{"compound": "Sn3Te2S2", "space_group": "P-1", "method": "TM", "N(E) within ~0.4 eV of EF [states/eV per atom]": 0.362}
{"compound": "ZnNi6Hf", "space_group": "P-6m2, #187", "method": "PBEsol", "formation energy [eV per atom]": -0.27}